Calculated properties

1. amorphous InGaZnO4, O atom (bonded to 2 In and 1 Ga; 3.34 Å from the defect) at interstitial H (charge +1; as a hydroxyl; nearest metals Ga at 2.5 Å, In at 2.7 Å, In at 2.8 Å, Ga at 3.1 Å and In at 3.1 Å): HSE06 on r²SCAN geometries (remark: such values missed their lab check; a learned potential made the glass) ¹⁷O quadrupole coupling constant (C_Q) 5.64 MHz